Simulation summary

| crystal | space group | system | functional | remark | result |
|---|---|---|---|---|---|
| monoclinic hafnium(IV) oxide | P21/c | Pd_Hf defect, net spin moment: 0 μB for charge -2, 1 μB for charge -3 | HISS | such values missed their lab check | E_rel (q = -2, from the q = -3 geometry) 1.49 eV; dimensionless Huang–Rhys coupling constant S for the defect relaxing in charge state -2 from its charge -3 geometry 30; effective phonon frequency ħΩ for charge state -2 in the -2/-3 configuration coordinate diagram 46 meV; E_rel (q = -3, from the q = -2 geometry) 1.47 eV; dimensionless Huang–Rhys coupling constant S for the defect relaxing in charge state -3 from its charge -2 geometry 33; effective phonon frequency ħΩ for charge state -3 in the -2/-3 configuration coordinate diagram 40 meV |
| Si (elemental silicon) | - | nearest-neighbor Sn_Si–Pt_Si pair, net spin moment: 0 μB for charge +2, 1 μB for charge +1 | r2SCAN | one charge would lose its carrier to a band; such values missed their lab check | E_rel (q = +2, from the q = +1 geometry) 0.09 eV; dimensionless Huang–Rhys coupling constant S for the defect relaxing in charge state +2 from its charge +1 geometry 7.0; effective phonon frequency ħΩ for charge state +2 in the +2/+1 configuration coordinate diagram 13 meV; E_rel (q = +1, from the q = +2 geometry) 0.08 eV; dimensionless Huang–Rhys coupling constant S for the defect relaxing in charge state +1 from its charge +2 geometry 5.8; effective phonon frequency ħΩ for charge state +1 in the +2/+1 configuration coordinate diagram 14 meV |